DFT results

* amorphous In-Ga-Zn oxide (In:Ga:Zn = 2:1:2), O atom (of a hydroxyl; neighbours Zn at 1.94 Å (which has 4 O), In at 2.06 Å (5 O); H at 0.987 Å; 0.99 Å from the defect) at interstitial H (charge +1; as a hydroxyl; nearest metals Zn at 2.5 Å, In at 2.7 Å, Zn at 2.7 Å, In at 2.8 Å and In at 3.5 Å), 1 eV broadening, energy scale calibrated to ZnO's measured peak: LAK with a full core hole on r2SCAN geometries (remark: not checked against measurements; a learned potential made the glass; includes a lasting rearrangement of the glass) oxygen K-shell absorption cross-section σ at the spectrum's only peak 1.48 Mb